DFT results

- BiLa2O2 in I4/mmm, tetragonal, (101)-oriented surface: r²SCAN surface energy 0.7 J m⁻²
- Sc3LiS4 in R-3m, rhombohedral: r²SCAN+rVV10 lowest plasma energy Ep over electric-field directions 1.59 eV, intermediate-to-maximum principal plasma frequency ratio 1, solar-weighted absorptance of a planar surface 50 %, daylight transmittance at a film thickness of 10 nm 88 %, Q_LSP (−ε′/ε″) at 633 nm 0.17, reflectance R at λ = 633 nm 24 %
- SnCaGe2Se4 in P-4m2, tetragonal: r²SCAN+rVV10 total magnetic moment per atom 0.0 μ_B/atom
- Ba2Te7O16 in C2, monoclinic, (20-1)-oriented surface: r²SCAN surface energy 0.2 J m⁻²
- Bi2Au3La3Sb2 in I2_13, cubic, temperature: 900, bands: hse06, doping: 20: Boltzmann transport at a constant relaxation time (r²SCAN's bands fitted to HSE06's, without spin-orbit coupling) p-type Seebeck coefficient S (CRTA, p = 10²⁰ cm⁻³, T = 900 K) 351 μV/K, conductivity effective mass at a hole concentration of 10²⁰ cm⁻³ and 900 K 1.55 m0, p-type Nv*K* at 900 K and a carrier density of 10²⁰ cm⁻³ 1.9, p-type power factor maximised over carrier concentration at 900 K for a 10 fs scattering time 41.8 μW/(cm K²), (S²σ)_max for hole doping along the highest-PF axis (CRTA, τ = 10 fs, T = 900 K) 41.8 μW/(cm K²), thermoelectric power factor (PF) anisotropy ratio, best/worst axis, with hole doping optimised for the best axis (T = 900 K) 1.0
- Al5Mg3ScC6 in P31m, trigonal, (0001)-oriented surface: r²SCAN surface energy 1.2 J m⁻²
- GaFeBi2O6 in R3, rhombohedral: r²SCAN+U calculated band gap Eg 2.5 eV
- PtThSb3 in Pbcm, orthorhombic, (102)-oriented surface: r²SCAN surface energy 0.7 J m⁻²
- Y2Te3 in Immm, orthorhombic: HSE06+D3 total magnetic moment per atom 0.0 μ_B/atom
- SnNa2BrCl3 in Imm2, orthorhombic: r²SCAN total magnetic moment per atom 0.0 μ_B/atom
- CuMgSb in I-4c2, tetragonal, (112)-oriented surface: r²SCAN (remark: may be polar) surface energy 0.7 J m⁻²
- Si7C8P in F-43m, cubic: r²SCAN, from the optical spectrum plasma frequency ωp of the free electrons 4.04 eV
- MoTi3Bi5YO18 in P1, triclinic, (1-11)-oriented surface: r²SCAN surface energy 0.8 J m⁻²
- double perovskite InCs2SbCl6, (100)-oriented surface: r²SCAN+rVV10 surface energy 0.2 J m⁻²
- Tc6Cu3LiTe3S8 in R-3c, rhombohedral: r²SCAN E_f -0.6 eV per atom
- In6Cs3Sb2As4 in Immm, orthorhombic: r²SCAN+rVV10 E_f -0.4 eV per atom
- Al5Ga2Rh4Cr2 in R-3m, rhombohedral: r²SCAN site magnetic moment (max.) 3.07 μ_B, μ_0M_s 0.00 T, absolute DOS spin polarization at EF 0.00 %, min(E_non-FM) − EFM -8.2 meV per magnetic atom
- HfGeO4 in I41/a, (001) surface: r²SCAN surface energy 1.2 J m⁻²
- Mn19Co4Se14 in P-4m2, tetragonal: r²SCAN total magnetic moment per atom 0.6 μ_B/atom
- OsTe2 in Pa-3, temperature: 600, bands: hse06, doping: 21: Boltzmann transport with scattering in proportion to the density of states (r²SCAN's bands fitted to HSE06's, with spin-orbit coupling) Seebeck coefficient α with DOS-proportional scattering at a p-type doping level of 10²¹ cm⁻³ and 600 K 137 μV/K
- Pd3BiTe2 in P6_3/mmc, hexagonal: r²SCAN+rVV10 E_f -0.4 eV per atom
- Co2LaCaH6 in Fm-3m, cubic, (331)-oriented surface: r²SCAN surface energy 0.7 J m⁻²
- MoVCaSrO6 in P2_1, monoclinic: r²SCAN+U theoretical density 5.19 g/cm³, energy relative to competing phases 32 meV per atom
- SbTe4 in R-3m, rhombohedral, (10-17)-oriented surface: r²SCAN+rVV10 surface energy 0.3 J m⁻²
- cuprite Cu2O, (111)-oriented surface: r²SCAN+rVV10 surface energy 1.0 J m⁻²
- hexagonal Sb2Te in P-3m1: vdW-DF-cx theoretical density 6.61 g/cm³, energy relative to competing phases 6 meV per atom, total density of states (TDOS) at EF 0.06 per eV per atom
- YInS2 in R-3m: r²SCAN high-frequency dielectric constant ε∞ (r2SCAN) 7.65
- InSbSe3 in C2/m, monoclinic: r²SCAN+rVV10 total magnetic moment per atom 0.0 μ_B/atom
- Na2Si2O5 in P2_1/c, monoclinic: r²SCAN E_f -2.7 eV per atom [observed: formation enthalpy = -2473.6 kJ/mol (monoclinic, 298 K)]
- GaCr2B in P6_3/mmc, hexagonal: r²SCAN incompressibility 149 GPa
- Re2W3C2N in P-6m2, hexagonal: PBEsol total magnetic moment per atom 0.0 μ_B/atom
- MnCaSiS4 in C2/c, monoclinic: r²SCAN theoretical density 2.65 g/cm³, crystal binding energy relative to isolated atoms 4.41 eV per atom